Calculated properties

With HSE, we obtain for a neutral I vacancy (V_{I}) in Br1 Cl2 I1 Mn2 [Cm, No. 8] (24-atom cell) a net spin moment of the cell of 1 μB and a largest spin moment on one atom of 4.629 μB.
Calculations on vanadium-site Ni (Ni_{V}) in Mg1 O4 V2 [I4_1/amd, No. 141] (1 in 8) with HSE yield a net spin moment of the cell of 1 μB and a largest spin moment on one atom of 1.725 μB.
Calculations on a neutral Nb vacancy in ferroelectric LiNbO3 [R3c] (40-atom cell) with r²SCAN yield a net spin moment of the cell of 5.001 μB and a largest spin moment on one atom of 0.935 μB.
Calculations on Al-site Pb (Pb_{Al}) (site 1 of 2) in montebrasite (LiHAlPO5) (1 in 4) with r²SCAN yield a net spin moment of the cell of 1 μB and a largest spin moment on one atom of 0.232 μB.
With WC, we obtain for Cu-site Cd (Cd_{Cu}) in Ca1 Cu2 O4 [Pmna, No. 53] (1 in 8) a net spin moment of the cell of 1 μB and a largest spin moment on one atom of 0.323 μB.
With r²SCAN+D4, we obtain for a neutral Cd-on-Te antisite (site 1 of 2) in Cd6SSe2Te3 [P-4m2] (24-atom cell) a net spin moment of the cell of 0.000 μB and a largest spin moment on one atom of 0.000 μB.
With DFT-LDA, we obtain for neutral interstitial K (K_{i}) in Cs1 K1 O1 [C2/m, No. 12] (36-atom cell) (remark: doubtful) a net spin moment of the cell of 0.001 μB and a largest spin moment on one atom of 0.000 μB.
Calculations on a neutral Se vacancy (site 1 of 5) in HfZr4Se10 [C2/m] (30-atom cell) with r²SCAN+D3(BJ) (remark: doubtful: the moment doesn't fit the electron count, so bands are partly filled on this k-mesh) yield a net spin moment of the cell of 0.624 μB and a largest spin moment on one atom of 0.073 μB.
Calculations on a neutral Co antisite on the N site (Co_{N}) in Co1 K2 N6 Na1 O12 [Fm-3, No. 202] (44-atom cell) with PBEsol+SOC yield a net spin moment of the cell of 1.998 μB, a largest spin moment on one atom of 1.335 μB and a largest orbital moment on one atom, in size of 0.006 μB.
Calculations on Fe-site Ru (Ru_{Fe}) in Fe1 Ir7 [I4/mmm, No. 139] (1 in 4) with TM (remark: doubtful) yield a net spin moment of the cell of 3.429 μB.
Calculations on Ge-site Ir (Ir_{Ge}) in orthorhombic MgGeN2 [Pna2_1, No. 33] (1 in 8) with r²SCAN yield a net spin moment of the cell of 0.999 μB and a largest spin moment on one atom of 0.451 μB.
Calculations on a neutral Li vacancy (V_{Li}) in F1 Li1 [I4/mmm, No. 139] (under -1.6% of biaxial strain in the (001) plane, 32-atom cell) with PBEsol+D3(BJ) yield a net spin moment of the cell of 1 μB and a largest spin moment on one atom of 0.091 μB.
With r²SCAN, we obtain for Cu-site In (In_{Cu}) (site 1 of 2) in Cu3 Nb2 O8 [P-1, No. 2] (1 in 6) (remark: not the ground state; doubtful: two programs disagree under PBEsol) a net spin moment of the cell of 4 μB.
With r²SCAN, we obtain for Pt-site In (In_{Pt}) in L12-ordered Fe3Pt (1 in 8) (remark: doubtful) a net spin moment of the cell of 73.02 μB.
With HISS, we obtain for a neutral Zr vacancy (Vac_{Zr}) (site 2 of 3) in Hf1 N5 V1 Zr3 [I4mm, No. 107] (50-atom cell) (remark: not the ground state) a net spin moment of the cell of 13.37 μB and a largest spin moment on one atom of 2.236 μB.
Calculations on Y-site Pb (Pb_{Y}) in Al2 N4 Sc1 Y1 [R3m, No. 160] (1 in 4) with GGA-PBEsol (remark: doubtful: the moment doesn't fit the electron count, so bands are partly filled on this k-mesh) yield a net spin moment of the cell of 0.517 μB and a largest spin moment on one atom of 0.075 μB.